Computed values

When an O atom (bonded to 3 Ga; 3.29 Å from the defect) at an O vacancy holding one H (charge -1; as H on metal; the missing O was bonded to 2 In and 1 Zn; nearest metals Zn at 1.4 Å, Ga at 1.5 Å, In at 2.4 Å, Zn at 2.9 Å and Zn at 3.5 Å) in amorphous InGaZnO4 (cooled at 3 K/ps) is calculated with r2SCAN (remark: not checked against measurements; a learned potential made the glass; metals trap two of the electrons, and in HSE06 such forms are almost never as stable as charge +1; without the cell's charged background, about 0.2 eV higher per unit of positive charge; with the core hole its sign may differ), the initial-state O 1s core-level shift (CLS) from the mean O binding energy in the defect-free film is 0.52 eV and the defect-induced initial-state shift in the O 1s binding energy of the same atom is 0.18 eV. When an O atom (bonded to 2 In and 1 Ga; 2.86 Å from the defect) at an O vacancy holding one H (charge +1; as H on metal; the missing O was bonded to 3 In and 1 Ga; nearest metals Ga at 1.7 Å, In at 2.3 Å, In at 2.6 Å, In at 2.7 Å and In at 3.3 Å) in amorphous In-Ga-Zn oxide (In:Ga:Zn = 3:1:1) is calculated with r2SCAN (remark: not checked against measurements; a learned potential made the glass; without the cell's charged background, about 0.2 eV higher per unit of positive charge; with the core hole its sign may differ), the initial-state O 1s core-level shift (CLS) from the mean O binding energy in the defect-free film is -0.20 eV and the defect-induced initial-state shift in the O 1s binding energy of the same atom is -0.12 eV.